D019 Fe$_3$Ga, (10-10) face, t$_{film}$ = 4.4 Å by r2SCAN (remark: doubtful: it includes the strain energy of another functional's geometry) → surface energy σ 1.71 J m⁻²
Sr$_2$SbSnP (P2$_1$/m, monoclinic), (0 1 0) face, t$_{film}$ = 4.4 Å by HISS → electron affinity (EA) 3.18 eV
ordered Ga$_{0.5}$Al$_{0.5}$P$_{0.75}$As$_{0.25}$ (P3m1, trigonal), neutral P-on-Al antisite defect (next to 4 P), simulation box of 32 atoms by r2SCAN → calculated HOMO-LUMO gap 0.000 eV
Ti$_3$PtSi$_4$ (titanium platinum silicide) (Pm, monoclinic), Mo replacing Ti (site 3 of 3), 1 of 12 replaced by SevenNet-l3i5 (machine-learned potential) → substitution energy 0.58 eV
RaCoN$_3$ (radium cobalt nitride) (C2/m, monoclinic), (0 1 0) face, t$_{film}$ = 4.5 Å by HSE06 → electron affinity (EA) 1.63 eV
BaPtTeO$_6$ (P312, trigonal), (11-20) face, t$_{film}$ = 7.9 Å by r2SCAN (remark: doubtful: the cells may differ in a second way, such as a distortion that only some of them made, so their differences needn't come from the stated change) → electron affinity (EA) 4.93 eV
Mg-Nb-Co compound MgNbCo$_2$ (P4/mmm, tetragonal) by mBEEF → magnetic moment 0.40 μ_B/atom
ordered Mg$_{0.5}$Hg$_{0.5}$S (Pna2$_1$, orthorhombic), (1 0 0) face, t$_{film}$ = 3.5 Å by r2SCAN → surface energy σ 0.33 J m⁻²
La$_2$Rh$_4$ZnGe$_3$ (lanthanum rhodium zinc germanide) (P-4m2, tetragonal), neutral La vacancy, 30-atom host supercell, chemical potentials taken from the elemental phases by BEEF-vdW (remark: doubtful: it includes the strain energy of another functional's geometry) → defect formation enthalpy ΔH$_f$ 3.76 eV
RbK2H2F (I4/mmm) by PBEsol (remark: without LO-TO splitting) → highest Γ-point phonon frequency 740 1/cm
Mn-Fe-Ni compound MnFe$_5$Ni$_6$ (C2/m, monoclinic) by MEAM (force field) → Hill-averaged shear modulus G$_H$ 54.21 GPa, E$_{VRH}$ 147.5 GPa, Voigt-Reuss-Hill Poisson ratio ν$_{VRH}$ 0.361, polycrystalline longitudinal sound velocity 5.499 km/s, polycrystalline transverse sound velocity 2.566 km/s, Debye temperature (elastic) 380.7 K
Rb$_2$ReCl$_6$ (rubidium rhenium chloride) (Fm-3m, cubic), (1 1 1) face, t$_{film}$ = 5.7 Å by r2SCAN+D3(BJ) (remark: not the ground state) → magnetic moment 0.33 μ_B/atom
InCdTiCl6 (P312), (11-20) surface, 13.2 Å film by HSE06 → electron affinity (EA) 3.99 eV
Zr6IrCu5 (Cmmm), (010) surface, 13.6 Å film by HSE06 → calculated energy band gap 0.00 eV
NaSrAs (sodium strontium arsenide) (F-43m, cubic) by SOGGA → Hill-averaged shear modulus G$_H$ 17.37 GPa, E$_{VRH}$ 44.09 GPa, stiffness matrix element C11 61.33 GPa, stiffness matrix element C12 17.07 GPa, stiffness matrix element C44 14.77 GPa
La-Pd-Ga compound LaPdGa (P-6m2, hexagonal), Hg replacing Ga, 1 of 12 replaced by PBEsol → substitution energy 0.33 eV
In-Sn compound InSn$_3$ (I4/mmm, tetragonal), (1 0 0) face, t$_{film}$ = 9.3 Å by HSE06 → N(E) within ~0.2 eV of E$_F$ 0.473 states/eV per atom
NiAs-type CoSb by HISS → calculated energy band gap 0.00 eV
Ba2CuWO6 (I4/mmm), neutral O vacancy (5-fold site), 30-atom cell by r2SCAN → net spin magnetization integrated over the cell 1 μ_B, maximum spin magnetic moment on a single atom 0.402 μ_B
RbMgRhCl$_6$ (rubidium magnesium rhodium chloride) (P312, trigonal) by r2SCAN+D3(BJ)-ATM+SOC (remark: doubtful) → electron band mass 6.02 mₑ
MgScRhZn (F-43m), (110) surface, 9.0 Å film by r2SCAN → avg. NN distance r$_{NN}$ 2.645 Å, distance between the top and bottom atomic planes of the slab 8.038 Å, shortest interatomic contact 2.580 Å
Mg$_2$ZnS$_2$Se (Cmc2$_1$, orthorhombic) by r2SCAN+D4 → electron band mass 0.23 mₑ
ordered PbSe$_{0.5}$Te$_{0.5}$ (Pmn2$_1$, orthorhombic), (1 0 0) face, t$_{film}$ = 11.4 Å by HISS → ionization potential 5.02 eV
Sr2Pd4ZnP3 (P-4m2), Cd substituting for Pd (site 1 of 3), 1 in 16 by PBEsol → substitution energy 0.91 eV
CoNi3B4 (Cm) by MACE-MPA-0 (machine-learned potential) → polycrystalline transverse sound velocity 3.901 km/s, Debye temperature (elastic) 652.3 K
ZrIBr$_2$ (Amm2, orthorhombic), neutral Zr-on-I antisite defect, simulation box of 32 atoms by LDA → calculated HOMO-LUMO gap 0.000 eV
SnSi$_2$Ge$_3$ (C2/m, monoclinic), (1 1 0) face, H-passivated thin film, t = 7.9 Å by r2SCAN → slab thickness between the outermost non-H nuclei 6.995 Å, minimum interatomic distance excluding H atoms 2.335 Å
Ti$_4$CO (I4$_1$md, tetragonal) by PBEsol → formation energy -1.36 eV/atom
CaNi4Ge6 (I-42m), (001) surface, 4.4 Å film by r2SCAN+rVV10 (remark: doubtful) → N(E) within ~0.2 eV of E$_F$ 0.553 states/eV per atom
CaMgCu$_4$Si$_2$Se$_6$Te$_2$ (Cm, monoclinic) by PET-OMat-S (machine-learned potential) → polycrystalline transverse sound velocity 1.948 km/s, Debye temperature (elastic) 224.3 K
Cs2NbSeCl5 (I4mm), Te substituting for Se, 1 in 4 by PBEsol → substitution energy 0.88 eV
A15 V$_3$Pd, Na replacing vanadium, 1 of 24 replaced by MACE-MPA-0 (machine-learned potential) → substitution energy 3.08 eV